{"formula": "a shorted capacitor of polar (Pca21) HfO2 (111) between Re(0001) electrodes", "case": "6 cation planes thick, hcp Re strained to fit the film, abrupt single-domain model, polarization counted from cubic fluorite", "xc": "LDA on r²SCAN+rVV10 geometries", "remark": "not checked against measurements", "E_⊥ in the film (normal to the film plane, negative if opposing P) [MV/cm]": 1.2}
{"formula": "amorphous Ga-Zn oxide (Ga:Zn = 1:1)", "case": "Ga atom (neighbours O at 1.81, 1.82 and 1.88 Å; H at 1.60 Å; nearest metal Ga at 3.14 Å; 1.6 Å from the defect) at interstitial H (charge -1; as H on metal; nearest metals Ga at 1.6 Å, Zn at 1.7 Å, Zn at 2.7 Å, Ga at 2.7 Å and Ga at 3.2 Å)", "xc": "HSE06 ΔSCF on r²SCAN geometries", "remark": "not checked against measurements; a learned potential made the glass; usually not the lowest form at this charge; includes a lasting rearrangement of the glass; without the cell's charged background, about 0.2 eV higher per unit of positive charge", "Ga 2p XPS binding energy shift vs. the mean over Ga atoms in the defect-free film [eV]": 0.18}
{"formula": "one F atom on free-standing monolayer h-BN with a vacancy cluster of one B and its three nearest neighbours", "xc": "r²SCAN+rVV10", "remark": "barely checked against measurements", "binding energy E_b at the lowest-energy site (with respect to the isolated atom, positive for binding) [eV]": 4.25, "E_ads(½ F2) at the deepest site [eV]": -3.40, "change in adsorption energy from the pristine sheet to the deepest site, negative if more strongly bound [eV]": -2.62}
{"formula": "wurtzite GaN", "sg": "P63mc", "case": "Rh on Ga's site, charge -1, spin 3/2, about C3v symmetry, nucleus: Ga with 4 N at 1.95 Å, 5.19 Å from the atom with the most spin", "xc": "r²SCAN on HSE06 geometries", "⁶⁹Ga quadrupolar coupling constant C_Q [MHz]": -0.34, "Voronoi spin population of the atom [electrons]": 0.003}